Calculated properties

Q: What does r2SCAN+rVV10 give for a vacuum-separated HfO2 (101) slab containing 8 cation planes and constructed from the non-centrosymmetric orthorhombic structure (space group Pca2_1) (polar along c, each face carrying 5 H2O per 36 Å² surface cell) (remark: not checked against measurements; the bare film is only metastable; some molecules are loosely bound and turn easily; sensitive to the arrangement of H)?
A: The change in ionisation energy from the bare film (from the bulk band edge, mean of both faces) is -0.26 eV.

Task: estimate the r2SCAN+rVV10 result for a vacuum-separated Hf0.5Zr0.5O2 (011) slab containing 8 cation planes and constructed from the non-centrosymmetric orthorhombic structure (space group Pca2_1) (polarization along c, Hf and Zr on alternating planes, (1×2) surface cell of 75 Å² with 3 extra F⁻ on the positive side and 3 F on O sites on the negative side) (remark: not checked against measurements; the bare film is only metastable; it may have no barrier to the lower form; only metastable).
Answer: change in ionisation energy from the bare film (from the bulk band edge, mean of both faces) 0.90 eV

Q: What does r2SCAN+rVV10 give for a vacuum-separated ZrO2 (101) slab containing 4 cation planes and constructed from the non-centrosymmetric orthorhombic structure (space group Pca2_1) (polar axis [001], adsorbed species: OH⁻ (positive face) and H⁺ (negative face), 1 each per 37 Å²) (remark: not checked against measurements; the bare film is only metastable; sensitive to the arrangement of H)?
A: The change in ionisation energy from the bare film (from the bulk band edge, mean of both faces) is 0.12 eV.